formula, symmetry, system, theory, remark, result
eta-Ti3N2, -, "O_N, 1 in 14", HSE06, -, D(E) averaged from about 0.4 eV below to about 0.4 eV above EF 0.313 states/eV per atom
intermetallic Pd5Ag, "P4/mmm, no. 123", "O_i[0], 54-atom cell", r2SCAN, -, D(E) averaged from about 0.4 eV below to about 0.4 eV above EF 1.314 states/eV per atom
intermetallic Ag8Cu, "P-3m1, no. 164", -, PBEsol, -, D(E) averaged from about 0.4 eV below to about 0.4 eV above EF 0.262 states/eV per atom
niobium cobalt germanide NbCoGe, "Pnma, no. 62", -, PBEsol, -, D(E) averaged from about 0.4 eV below to about 0.4 eV above EF 0.611 states/eV per atom
L21 HfNi2Al, -, "V_Al[0], 32-atom cell", LDA, -, D(E) averaged from about 0.4 eV below to about 0.4 eV above EF 0.645 states/eV per atom
Cu3SbS4, "Pmn21, no. 31", -, optPBE-vdW, "doubtful: the average over energy may be far from the value at the Fermi level itself, and can even change the other way", D(E) averaged from about 0.4 eV below to about 0.4 eV above EF 0.271 states/eV per atom
Ga3AlN3P, "P3m1, no. 156", "V_N[0] (site 2 of 6), 48-atom cell", r2SCAN+D4, -, D(E) averaged from about 0.4 eV below to about 0.4 eV above EF 0.108 states/eV per atom
Y3Fe4B4C3, "I4/mmm, no. 139", "F_B (site 1 of 2), 25% F", mBEEF, -, D(E) averaged from about 0.4 eV below to about 0.4 eV above EF 0.472 states/eV per atom; degree of spin polarisation around EF -38.39 %; M_tot per cell 9.49 Bohr magnetons; maximum local spin moment 2.747 Bohr magnetons
Ge15C, "P1, no. 1", "V_Ge[0] (site 3 of 15), 32-atom cell", SOGGA11, -, D(E) averaged from about 0.4 eV below to about 0.4 eV above EF 0.196 states/eV per atom
PtPd4Cu4, I4/mmm, -, HSE06, -, D(E) averaged from about 0.4 eV below to about 0.4 eV above EF 0.439 states/eV per atom
hafnium cobalt germanide Hf4Co7Ge6, "Im-3m, no. 229", "Ni_Co (6-fold site), 14.3% Ni", HISS, -, D(E) averaged from about 0.4 eV below to about 0.4 eV above EF 0.388 states/eV per atom
intermetallic Ru2InSn, "P4/mmm, no. 123", "Ru_In[0], 32-atom cell", PBEsol, -, D(E) averaged from about 0.4 eV below to about 0.4 eV above EF 0.644 states/eV per atom
intermetallic CaIr2Zn4, "I4/mmm, no. 139", -, HSE06, -, D(E) averaged from about 0.4 eV below to about 0.4 eV above EF 0.384 states/eV per atom
intermetallic BaCa2LaNi, "P4/mmm, no. 123", "V_Ni[0], 30-atom cell", HSE06, -, D(E) averaged from about 0.4 eV below to about 0.4 eV above EF 0.744 states/eV per atom
Y6P3TeSe2, "P-1, no. 2", "S_Se, 1 in 6", r2SCAN, -, D(E) averaged from about 0.4 eV below to about 0.4 eV above EF 0.318 states/eV per atom
intermetallic ScRhNiZn, "F-43m, no. 216", "Co_Ni, 1 in 8", HSE06, doubtful, D(E) averaged from about 0.4 eV below to about 0.4 eV above EF 0.227 states/eV per atom
intermetallic La2NiAgZn, "P21/m, no. 11", "Li_Ag, 25% Li", vdW-DF2, -, D(E) averaged from about 0.4 eV below to about 0.4 eV above EF 0.838 states/eV per atom
Sc6PtSe2, P-62m, -, r2SCAN+SOC, -, D(E) averaged from about 0.4 eV below to about 0.4 eV above EF 0.977 states/eV per atom
TaIrSi, Pnma, "Mn substituting for Ta, 1 in 8", HSE12s, -, D(E) averaged from about 0.4 eV below to about 0.4 eV above EF 0.268 states/eV per atom; degree of spin polarisation around EF 4.12 %; M_tot per cell 4.042 Bohr magnetons; maximum local spin moment 4.405 Bohr magnetons
ordered Hf0.5Ti0.5Rh3, "P4/mmm, no. 123", "V_Hf[0], 32-atom cell", SOGGA11, -, D(E) averaged from about 0.4 eV below to about 0.4 eV above EF 0.992 states/eV per atom
LaPd2F8, C2/m, "Ag substituting for Pd, 1 in 6", r2SCAN+rVV10, "doubtful: a missing or small moment may come from starting with too little spin, or none", D(E) averaged from about 0.4 eV below to about 0.4 eV above EF 0.258 states/eV per atom
Ba6O5F, C2/m, -, vdW-DF3-opt1, -, D(E) averaged from about 0.4 eV below to about 0.4 eV above EF 0.184 states/eV per atom
intermetallic ZrPd14Au, "P4/mmm, no. 123", "V_Pd[0] (site 3 of 5), 32-atom cell", HSE06, -, D(E) averaged from about 0.4 eV below to about 0.4 eV above EF 0.840 states/eV per atom
Mg2Pt4AlSi3, P-4m2, -, SCAN+rVV10, -, D(E) averaged from about 0.4 eV below to about 0.4 eV above EF 0.383 states/eV per atom